Calculated properties

We ran AM05 on MoNi4 (No. 87) (under biaxial strain of +1.5% in the (001) plane) and found that its N(E) within ~0.2 eV of E_F is 1.014 states/eV per atom.

When LaPt4Zn (No. 216) is calculated with HISS, the N(E) within ~0.2 eV of E_F is 0.276 states/eV per atom.

We ran HSE06 on In2SnSb (No. 160) and found that its N(E) within ~0.2 eV of E_F is 0.386 states/eV per atom and its avg. Fermi velocity v_F is 8.814 10⁵ m/s.

When CuPd2In (No. 225) (in the HfPd2In lattice) is calculated with r2SCAN+D3(BJ)-ATM, the N(E) within ~0.2 eV of E_F is 0.422 states/eV per atom and the avg. Fermi velocity v_F is 8.112 10⁵ m/s.

We ran PBEsol on CoNiTe2O2 (No. 99) (under biaxial strain of +1.2% in the (001) plane) and found that its N(E) within ~0.2 eV of E_F is 0.679 states/eV per atom, its spin polarisation of the electronic states near the Fermi level is 2.72 %, its maximum site-projected spin moment is 0.507 μ_B and its mean in-plane normal stress in the tension-positive convention is 2.232 GPa.

We ran GAM on YAg3Ge (No. 99) and found that its N(E) within ~0.2 eV of E_F is 0.549 states/eV per atom.

We ran WC on A15 Mo3Ir (pressurized to 5 GPa) and found that its N(E) within ~0.2 eV of E_F is 1.106 states/eV per atom.

We ran r2SCAN on Ti3NbAl4 (No. 6) and found that its N(E) within ~0.2 eV of E_F is 0.564 states/eV per atom.

When NbMo3 (No. 123) is calculated with r2SCAN, the N(E) within ~0.2 eV of E_F is 0.506 states/eV per atom, the arithmetic mean of the Voigt and Reuss shear moduli is 108.1 GPa, the polycrystalline Young's modulus (Hill) is 283.1 GPa, the C11 is 449.4 GPa, the C12 is 150.4 GPa and the C13 is 147.9 GPa.

We ran r2SCAN on W2Ru3Ag3 (No. 38) and found that its N(E) within ~0.2 eV of E_F is 0.578 states/eV per atom.

We ran AM05 on SnSi2Ge3 (No. 156) (under biaxial strain of -1.5% in the (0001) plane) and found that its N(E) within ~0.2 eV of E_F is 0.113 states/eV per atom, its E(ε) − E(0) is 5.128 meV atom⁻¹ and its mean in-plane normal stress in the tension-positive convention is -2.296 GPa.

When Zr4AsC2S (P-6m2) is calculated with mBEEF, the N(E) within ~0.2 eV of E_F is 0.383 states/eV per atom.

When WCu (No. 123) (in the WIr lattice) is calculated with r2SCAN, the N(E) within ~0.2 eV of E_F is 0.677 states/eV per atom, the avg. Fermi velocity v_F is 5.011 10⁵ m/s, the Drude plasma energy ħω_p averaged over directions is 6.260 eV, the intraband plasma frequency ω_p (E ∥ ab) is 6.872 eV, the free-carrier plasma energy in the c direction is 4.809 eV and the bulk resistivity × MFP, directional mean is 8.389 10⁻¹⁶ Ω m².

We ran rev-vdW-DF2 on InAg (P63/mmc) and found that its N(E) within ~0.2 eV of E_F is 0.440 states/eV per atom and its avg. Fermi velocity v_F is 10.44 10⁵ m/s.

We ran mBEEF on WC-type NbN (No. 187) (-3% (10-10) biaxial strain, out-of-plane dimension fixed) and found that its N(E) within ~0.2 eV of E_F is 0.106 states/eV per atom, its E(ε) − E(0) is 56.82 meV atom⁻¹ and its mean in-plane normal stress in the tension-positive convention is -29.20 GPa.

When Pt3In2Cu (No. 164) is calculated with HISS, the N(E) within ~0.2 eV of E_F is 0.263 states/eV per atom.

We ran PBEsol on Ca4Pt (P2/m) and found that its N(E) within ~0.2 eV of E_F is 0.670 states/eV per atom, its arithmetic mean of the Voigt and Reuss shear moduli is 7.98 GPa, its polycrystalline Young's modulus (Hill) is 21.18 GPa, its ν (Hill average) is 0.328, its polycrystalline longitudinal sound velocity is 3.050 km/s and its aggregate shear-wave velocity V_S is 1.544 km/s.

We ran LDA (VWN) on Sr2Au (No. 140) and found that its N(E) within ~0.2 eV of E_F is 0.857 states/eV per atom.

We ran r2SCAN+SOC on Hf2TiNbN4 (P2/m) and found that its N(E) within ~0.2 eV of E_F is 0.382 states/eV per atom.

We ran HSE06 on Ti4ZnInN2 (No. 187) (uniaxial strain ∥ [1-100]: -2%) and found that its N(E) within ~0.2 eV of E_F is 0.358 states/eV per atom, its E(ε) − E(0) is 4.721 meV atom⁻¹ and its uniaxial normal stress (compression negative) is -5.133 GPa.

We ran WC on Mg2GeSn (No. 139) and found that its N(E) within ~0.2 eV of E_F is 0.400 states/eV per atom and its avg. Fermi velocity v_F is 11.31 10⁵ m/s.

We ran HSE06 on Hf3Pt2 (No. 164) and found that its N(E) within ~0.2 eV of E_F is 0.842 states/eV per atom, its C11 is 207.3 GPa, its C12 is 145.4 GPa, its C13 is 108.5 GPa, its C33 is 158.5 GPa and its C44 is -49.88 GPa.

We ran rev-vdW-DF2 on VMo5Al2 (No. 115) and found that its N(E) within ~0.2 eV of E_F is 0.348 states/eV per atom.

We ran rev-vdW-DF2 on NbS (P-6m2) (-1% biaxial strain in the (10-10) plane) and found that its N(E) within ~0.2 eV of E_F is 0.618 states/eV per atom, its avg. Fermi velocity v_F is 5.642 10⁵ m/s, its E(ε) − E(0) is 3.416 meV atom⁻¹ and its mean in-plane normal stress in the tension-positive convention is -3.608 GPa.

When Zr5Co (No. 123) (in the Ti5Co lattice) is calculated with r2SCAN+rVV10, the N(E) within ~0.2 eV of E_F is 0.819 states/eV per atom.

We ran PBEsol on NbMo2Si6 (No. 21) and found that its N(E) within ~0.2 eV of E_F is 0.281 states/eV per atom.

When CdPt2Si2 (C2/m) (on the lattice of MgPt2Si2) is calculated with r2SCAN, the N(E) within ~0.2 eV of E_F is 0.311 states/eV per atom.

We ran revTPSS on ZrSnSe2Te2 (No. 10) and found that its N(E) within ~0.2 eV of E_F is 0.340 states/eV per atom.

When CaAl2Cu4 (I4/mmm) is calculated with LDA, the N(E) within ~0.2 eV of E_F is 0.329 states/eV per atom.

When La2Sc3P4As (No. 44) (under biaxial strain of +1.6% in the (010) plane) is calculated with LDA, the N(E) within ~0.2 eV of E_F is 0.132 states/eV per atom.

We ran HSE06 on MgZrIrRh (F-43m) and found that its N(E) within ~0.2 eV of E_F is 0.099 states/eV per atom, its arithmetic mean of the Voigt and Reuss shear moduli is 84.56 GPa, its polycrystalline Young's modulus (Hill) is 219.7 GPa, its C11 is 272.5 GPa, its C12 is 136.9 GPa and its C44 is 98.03 GPa.

When MgIr2Sn2 (No. 164) (under biaxial strain of -1.5% in the (11-20) plane) is calculated with LDA (VWN), the N(E) within ~0.2 eV of E_F is 0.417 states/eV per atom.